Simulation summary

- the gas-phase ligand exchange RuHCl(CO)3 + SiH4 → RuH2(CO)3 + SiH3Cl: PW6B95-D3(BJ)//ωB97X-D3(BJ) (remark: not checked against measurements; the saddle lies below the separated products) Δ‡H at 298 K (singlet PES, referenced to separated reactants) 5.3 kJ mol⁻¹